{"formula": "WMo3S3Te5", "sg": "Pm", "xc": "SCAN+rVV10", "remark": "doubtful: it includes the strain energy of another functional's geometry", "formation energy [eV/atom]": -0.46}
{"formula": "TbZn3", "sg": "Pnma", "xc": "r2SCAN", "remark": "doubtful: it includes the strain energy of another functional's geometry", "formation energy [eV/atom]": -0.41}
{"formula": "Ba₈Pt₃S", "sg": "R3̄m", "xc": "PBEsol", "formation energy [eV/atom]": -0.78}
{"formula": "Cu₂SnTe₃", "sg": "Imm2", "expt.": "Cu2SnTe3 (phase not stated): formation enthalpy = -118.7 kJ/mol (298 K, EMF)", "xc": "WC", "formation energy [eV/atom]": 0.02}
{"formula": "WPd₈", "sg": "I4/mmm", "xc": "r2SCAN", "formation energy [eV/atom]": -0.11}
{"formula": "Hg₂Zn₃SeS₂Te₂", "sg": "Cm", "xc": "HSE06", "formation energy [eV/atom]": -0.54}
{"formula": "Ba6CaMg", "sg": "I4/mmm", "xc": "PBEsol", "formation energy [eV/atom]": 0.02}
{"formula": "Ga₄TeSeS₂", "sg": "Pm", "xc": "r²SCAN+D3(BJ)-ATM", "formation energy [eV/atom]": -0.66}
{"formula": "Zr9Mo4O3", "sg": "P63/mmc", "xc": "r2SCAN", "formation energy [eV/atom]": -1.18}
{"formula": "MgCdSeTe", "sg": "Cc", "xc": "HSE06", "formation energy [eV/atom]": -0.95}
{"formula": "CdHg₄SeTe₄", "sg": "Imm2", "xc": "r²SCAN+SOC", "remark": "doubtful: it includes the strain energy of another functional's geometry", "formation energy [eV/atom]": -0.30}
{"formula": "ScTiRu₆B", "sg": "F4̄3m", "xc": "r2SCAN", "formation energy [eV/atom]": -0.29}
{"formula": "ScPd₄ZnInGa", "sg": "Immm", "xc": "MACE-MPA-0 (machine-learned potential)", "remark": "doubtful: it relaxed to a cell whose proportions differ from the given one's by over 8%", "formation energy [eV/atom]": -0.66}
{"formula": "Si₄SeS", "sg": "P1̄", "xc": "r²SCAN+rVV10", "formation energy [eV/atom]": -0.25}
{"formula": "TaSnPt2Se8", "sg": "Pm", "case": "sheet, 1 layer", "xc": "rVV10", "formation energy [eV/atom]": -0.29}
{"formula": "MnFe3Co", "sg": "Imm2", "xc": "PBEsol", "remark": "doubtful", "formation energy [eV/atom]": 0.02}
{"formula": "Rh₃Cu₄", "sg": "I4/mmm", "xc": "r²SCAN+SOC", "remark": "doubtful: it includes the strain energy of another functional's geometry", "formation energy [eV/atom]": 0.05}
{"formula": "MnFe₇Pt₃Ni₃", "sg": "P4mm", "xc": "optPBE-vdW", "formation energy [eV/atom]": -0.05}
{"formula": "ZrRu₂Si₂", "sg": "I4/mmm", "xc": "LAK", "formation energy [eV/atom]": -0.83}
{"formula": "Ba2TlPCl2", "sg": "P-6m2", "xc": "WC", "remark": "doubtful: it includes the strain energy of another functional's geometry", "formation energy [eV/atom]": -1.36}
{"formula": "Ca₂AlCrF₁₀", "sg": "P1̄", "xc": "MS0", "remark": "doubtful: it includes the strain energy of another functional's geometry", "formation energy [eV/atom]": -3.60}
{"formula": "BaAu₃Ge", "sg": "P4/nmm", "xc": "r2SCAN", "formation energy [eV/atom]": -0.59}
{"formula": "LaIr₂In₂", "sg": "I4/mmm", "xc": "r2SCAN", "formation energy [eV/atom]": -0.56}
{"formula": "HfNbNiGe₂", "sg": "C2/m", "xc": "r2SCAN", "formation energy [eV/atom]": -0.62}